Task: estimate the GLLB-SC result for ordered Mg0.5Cd0.5Te in R3m (ε_biax = +0.75% in the (0001) plane).
Answer: hole mass (harmonic mean over directions) 0.314 m_e

Q: What does PBE+rVV10L give for Al5InGa2Sb2As6 in Pm (+2% uniaxial strain along [010])?
A: The hole mass (harmonic mean over directions) is 0.309 m_e, the energy relative to the unstrained cell is 2.730 meV/atom and the uniaxial stress, positive in tension is 1.700 GPa.

Q: What does r2SCAN+D3(BJ) give for ordered GaTe0.5Se0.5 in P63mc?
A: The hole mass (harmonic mean over directions) is 0.278 m_e, the shear modulus (Hill average) is 19.27 GPa, the Young's modulus (Hill average) is 47.42 GPa, the elastic constant C11 is 91.02 GPa and the elastic constant C12 is 22.38 GPa.

Q: What does PW91 give for MoSeTe in R3m (+4.5% shear strain between [1-100] and [0001])?
A: The hole mass (harmonic mean over directions) is 1.030 m_e.

Task: estimate the PBEsol result for ordered Si0.5Sn0.5 in P3m1 (remark: doubtful: the gap is so narrow that the bands may be inverted).
Answer: hole mass (harmonic mean over directions) 0.104 m_e

Task: estimate the optB88-vdW result for GaAl2As3 in Imm2.
Answer: hole mass (harmonic mean over directions) 0.187 m_e

Task: estimate the LDA result for ordered Mg1.5Cd1.5P2 in P-42m (remark: doubtful: the gap is so narrow that the bands may be inverted).
Answer: hole mass (harmonic mean over directions) 0.129 m_e

Task: estimate the PBE+D3(BJ) result for ordered WSe1.75Te0.25 in Cm.
Answer: hole mass (harmonic mean over directions) 0.888 m_e

Q: What does GLLB-SC give for an atomically thin sheet of ordered Hf0.5Zr0.5Se2 (in-plane uniaxial ε = -1.2%, ⊥ shortest lattice translation)?
A: The hole mass (harmonic mean over directions) is 0.202 m_e.

Task: estimate the PBEsol result for ordered Mg0.5Zn0.5O in Pm (strained +0.75% in shear between [001] and [010]) (remark: doubtful).
Answer: hole mass (harmonic mean over directions) 0.776 m_e

Q: What does PBE+D3(BJ) give for ordered AlSe0.75S0.25 in P3m1?
A: The hole mass (harmonic mean over directions) is 0.463 m_e, the shear modulus (Hill average) is 19.06 GPa, the Young's modulus (Hill average) is 47.56 GPa, the elastic constant C11 is 97.52 GPa and the elastic constant C12 is 26.31 GPa.

Q: What does r2SCAN give for Na2SrCdSb2 in Pmc21?
A: The hole mass (harmonic mean over directions) is 0.582 m_e, the shear modulus (Hill average) is 16.07 GPa, the Young's modulus (Hill average) is 41.22 GPa, the Poisson's ratio (Hill average) is 0.282 and the longitudinal speed of sound in a polycrystal is 3.401 km/s.